## Ni2TaTe2S (space group P2_1/m)
r2SCAN+rVV10 results
nearest neighbours (Ni–S): 2.24 Å
nearest neighbours (Ta–S): 2.34 Å
nearest neighbours (Ni–Ni): 2.49 Å
nearest neighbours (Ni–Te): 2.51 Å

## Ru2FeSi (space group Fm-3m), (110) surface, ending in Ru2FeSi over Ru2FeSi
DFT (r2SCAN) results
surface energy: 2.49 J/m2

## VMg2N3 (space group Cmc2_1), vanadium-on-Mg antisite
DD-RSH-CAM results
transition level above valence band (0/-1): 2.64 eV
transition level below conduction band (0/-1): 1.11 eV

## HfS2 (space group Fd-3m), (100) surface, ending in HfS2 over HfS2
DFT (r2SCAN) results
outer atoms move out from slab middle (Hf): -0.25 Å